At the r2SCAN ΔSCF level, a hydroxyl's O at interstitial H (charge +1) in indium zinc oxide (amorphous, 1 In per 2 Zn) (remark: a learned potential made the glass; without the cell's charged background, about 0.2 eV higher per unit of positive charge; some sites aren't minima in HSE06; some sites include a lasting rearrangement of the glass) shows a core-level O 1s binding-energy shift (relative to its element's mean in the defect-free film, mean over 8 sites) of 1.70 eV, a core-level O 1s binding-energy shift (relative to its element's mean in the defect-free film, lowest of 8 sites) of 1.23 eV and a core-level O 1s binding-energy shift (relative to its element's mean in the defect-free film, highest of 8 sites) of 2.34 eV.
According to PBEsol ΔSCF on r2SCAN+rVV10 geometries, an O atom (bonded to H and C, and to Mo of the surface) of intact adsorbed HCOOH on adsorbate-free Mo(110) (coverage 0.89 per nm²) (remark: not checked against measurements) has a core-level O 1s binding-energy shift (relative to O bonded to H and C in gaseous HCOOH, after adding the adsorbate-free surface's work function) of -2.78 eV.
According to PBEsol ΔSCF on r2SCAN+rVV10 geometries, an O atom (in C4H8O; bonded to C, and to Si of the surface) of reacted butanal (turned into C4H9O2 (with OH from the slab, on Si)) on silanol-terminated SiO2 (α-cristobalite, (101) face) with 4.9 single ≡Si–OH sites per nm² (coverage 0.61 per nm²) (remark: not checked against measurements; other products may be lower) has a core-level O 1s binding-energy shift (relative to O bonded to C in gaseous butanal) of -0.48 eV.
At the r2SCAN ΔSCF on r2SCAN+rVV10 geometries level, an O atom (in C6H15O3Si; bonded to C and Si; accepting an H bond from N; one of 3 alike) of the adsorbed product of the step N-H* + Si(OEt)4 → N-Si(OEt)3* + EtOH on β-Si3N4 (0001) facet functionalized with NH2 at 6.0/nm² and NH at 6.0/nm² (coverage 0.67 per nm²) (remark: not checked against measurements; the product may have lower forms) shows a core-level O 1s binding-energy shift (relative to O bonded to C and Si in gaseous Si(OEt)4) of -1.21 eV, an initial-state part of the O 1s shift (relative to O bonded to C and Si in gaseous Si(OEt)4) of -0.26 eV and a final-state (screening) part of the O 1s shift (relative to O bonded to C and Si in gaseous Si(OEt)4) of -0.95 eV.